crystal, symmetry, case, method, remark, result
hafnium zirconium oxide (HfZrO4), "Pc, No. 7", "pair made of Hf-site Al and Hf-site Ta, polar orthorhombic phase, Hf and Zr in alternate (001) planes, charge +1, spin 1/2, about C1 symmetry, nucleus: Hf with 7 O at 2.02 to 2.47 Å, 2.47 Å from the atom with the most spin", HSE06, -, site spin magnetisation (Voronoi-cell integration) -0.006 electrons; integrated d spin density inside the atomic PAW sphere -0.006 electrons
hexagonal La2O3, "P-3m1, No. 164", "pair made of La-site Hf and La-site Hf, charge -1, spin 1/2, about C1 symmetry, nucleus: Hf with 5 O at 2.05 to 2.16 Å, part of the defect, 7.63 Å from the atom with the most spin", DD-PBE0 on HSE06 geometries, this charge is never the stable one; the cell is far too small for this state, site spin magnetisation (Voronoi-cell integration) 0.002 electrons
gallium phosphide (GaP), -, "Ga-site Pt, charge -2, spin 1/2, about Cs symmetry, nucleus: P with 4 Ga at 2.35 to 2.38 Å, 5.88 Å from the atom with the most spin", HSE06, -, site spin magnetisation (Voronoi-cell integration) 0.013 electrons; s contribution to the site's PAW-sphere spin magnetisation 0.002 electrons; spin-up minus spin-down p occupation in the atom's PAW sphere 0.006 electrons
beta-Ga2O3, -, "pair made of O-site C and interstitial Li, charge 0, spin 1/2, on the O site with 4 Ga at a mean 2.01 Å, about C1 symmetry, nucleus: Ga with 3 O at 1.82 to 1.94 Å, 1 C at 1.92 Å and 1 Li at 2.33 Å, 1.92 Å from the atom with the most spin", HSE06, this charge is never the stable one, site spin magnetisation (Voronoi-cell integration) 0.006 electrons; s contribution to the site's PAW-sphere spin magnetisation -0.007 electrons; spin-up minus spin-down p occupation in the atom's PAW sphere -0.005 electrons; integrated d spin density inside the atomic PAW sphere 0.011 electrons
baddeleyite-type HfO2, -, "pair made of O-site F and Hf-site Ti, charge 0, spin 1/2, on the O site with 3 Hf at a mean 2.08 Å, about C1 symmetry, nucleus: Ti with 6 O at 2.00 to 2.32 Å and 1 F at 2.21 Å, part of the defect and with the most spin", DD-PBE0 on HSE06 geometries, -, site spin magnetisation (Voronoi-cell integration) 0.909 electrons
4H-SiC, -, "pair made of Si-site B and a C antisite on the Si site, 4H polytype, charge 0, spin 1/2, on the quasi-cubic site of Si and the quasi-cubic site of Si, about C1 symmetry, nucleus: Si with 4 C at 1.88 to 1.92 Å, 4.31 Å from the atom with the most spin", HSE06, -, site spin magnetisation (Voronoi-cell integration) 0.013 electrons; s contribution to the site's PAW-sphere spin magnetisation 0.002 electrons; spin-up minus spin-down p occupation in the atom's PAW sphere 0.007 electrons; integrated d spin density inside the atomic PAW sphere 0.001 electrons
m-ZrO2, -, "pair made of Zr-site Nb and interstitial F, charge -1, spin 1/2, about C1 symmetry, nucleus: Zr with 7 O at 2.04 to 2.30 Å, 3.8 Å from the atom with the most spin", PBEsol on HSE06 geometries, -, site spin magnetisation (Voronoi-cell integration) 0.014 electrons
quartz (SiO2), "P3221, No. 154", "pair made of Si-site B and interstitial Li, charge -1, spin 1/2, about C1 symmetry, nucleus: Si with 4 O at 1.66 to 1.75 Å and 1 Li at 2.60 Å, with the most spin", r2SCAN on HSE06 geometries, this charge is never the stable one, site spin magnetisation (Voronoi-cell integration) 0.400 electrons
Si, -, "pair made of an Au substitutional and a Sb substitutional, charge +1, spin 1/2, about Cs symmetry, nucleus: Si with 3 Si at 2.31 to 2.40 Å and 1 Au at 2.41 Å, 4.02 Å from the atom with the most spin, mean of 2 alike", r2SCAN on HSE06 geometries, the ground state is unsure, site spin magnetisation (Voronoi-cell integration) 0.055 electrons
wurtzite GaN, P63mc, "interstitial W, charge +1, spin 1/2, about Cs symmetry, nucleus: W with 3 N at 1.81 to 2.16 Å and 4 Ga at 2.34 to 2.71 Å, part of the defect and with the most spin", PBEsol on HSE06 geometries, -, site spin magnetisation (Voronoi-cell integration) 0.560 electrons
rutile SnO2, -, "Sn-site Pd, charge -1, spin 1/2, about C2h symmetry, nucleus: Pd with 6 O at 2.03 to 2.19 Å, part of the defect and with the most spin", HSE06, -, site spin magnetisation (Voronoi-cell integration) 0.654 electrons; spin-up minus spin-down p occupation in the atom's PAW sphere -0.003 electrons; integrated d spin density inside the atomic PAW sphere 0.655 electrons
alpha-Al2O3, -, "pair made of Al-site Hf and an Al vacancy defect, charge -3, spin 1/2, about C1 symmetry, nucleus: Al with 6 O at 1.81 to 2.00 Å, 3.42 Å from the atom with the most spin", HSE06, -, site spin magnetisation (Voronoi-cell integration) 0.005 electrons; s contribution to the site's PAW-sphere spin magnetisation 0.002 electrons; spin-up minus spin-down p occupation in the atom's PAW sphere 0.002 electrons; integrated d spin density inside the atomic PAW sphere 0.001 electrons